Simulation summary

Task: estimate the r2SCAN+rVV10 result for a C atom (bonded to N and 2 C; C-N 1.37 Å, C-C 1.40 to 1.41 Å) of intact adsorbed benzotriazole on hydroxylated monoclinic ZrO2(-111), with 4.5 bridging OH per nm² (coverage 0.75 per nm²) (remark: at best metastable, as a reacted form is lower; a bond of the surface opens).
Answer: height above the adsorbate-free surface's top heavy atom 3.2 Å

Task: estimate the r2SCAN+rVV10 result for an F atom (in F5W; bonded to W; F-W 1.85 Å; one of 3 alike) of reacted WF6 (split into F5W (on Ge and Si) and F (on Si)) on bare Si0.5Ge0.5(100), with buckled dimers (p(2×2)) (coverage 0.82 per nm²) (remark: one random arrangement of the alloy; other products may be lower).
Answer: height above the adsorbate-free surface's top heavy atom 1.7 Å

Q: What does r2SCAN+rVV10 give for an N atom (in C12H33HfN4; bonded to 2 C and Hf; N-C 1.47 Å, N-Hf 2.11 Å) of reacted Hf(NEtMe)4 (turned into C12H33HfN4 (with H from the slab, on O)) on hydroxylated (111) surface of bixbyite-type In2O3 with a bridging OH coverage of 3.4 nm⁻² (coverage 0.56 × 10¹⁴ cm⁻²) (remark: other products may be lower)?
A: The height above the adsorbate-free surface's top heavy atom is 1.0 Å.

Task: estimate the r2SCAN+rVV10 result for an N atom (bonded to 2 C and Hf, and to Hf of the surface; N-C 1.47 Å, N-Hf 2.29 Å, N-surface Hf 2.22 Å) of intact adsorbed HfCp(NMe2)3 on bare m-HfO2(001) surface (coverage 0.95 × 10¹⁴ cm⁻²) (remark: the surface is metastable, as it has a lower form; partly dissociated, with a bond stretched by over 18%; a bond of the surface opens).
Answer: height above the adsorbate-free surface's top heavy atom 1.6 Å

Task: estimate the r2SCAN+rVV10 result for a C atom (in C4O4W; bonded to O and W, and to 3 Ta of the surface; C-O 1.43 Å, C-W 2.15 Å, C-surface Ta 2.21 to 2.45 Å) of the adsorbed product of the step W(CO)5* → W(CO)4* + CO* (earlier: W(CO)6 dissociates at its bond to CO) on pristine Ta(110) (coverage 0.81 × 10¹⁴ cm⁻²) (remark: the product may have lower forms).
Answer: height above the adsorbate-free surface's top heavy atom 1.5 Å

Q: What does r2SCAN+rVV10 give for a Cl atom (in Cl3Ti; bonded to Ti, and to Al of the surface; Cl-Ti 2.49 Å, Cl-surface Al 2.27 Å) of the adsorbed product of the step TiCl4 → TiCl3* + Cl* on clean AlN(10-10) surface (coverage 1.08 × 10¹⁴ cm⁻²) (remark: the product may have lower forms)?
A: The height above the adsorbate-free surface's top heavy atom is 2.0 Å.

Task: estimate the r2SCAN+rVV10 result for a Mo atom (bonded to 2 O and 2 Cl, and to 2 O of the surface) of intact adsorbed MoO2Cl2 on (0001) face of hexagonal-phase La2O3 after hydroxylation, with OH at an areal density of 10.0 nm⁻² (coverage 0.83 × 10¹⁴ cm⁻²) (remark: one of several forms of this termination; the surface is metastable, as it has a lower form; partly dissociated, with a bond stretched by over 18%; a bond of the surface opens).
Answer: height above the adsorbate-free surface's top heavy atom 0.9 Å